Simulation summary

| Compound | Case | Functional | Remark | Free-surface segregation energy from an interstitial site in bulk W (negative if bound) (solute left where the cleavage finds it) [eV] |
|---|---|---|---|---|
| solute N at a Σ = 3 (110) twist boundary in BCC W | one solute atom per 0.85 nm² | r2SCAN | not checked against measurements | -3.48 |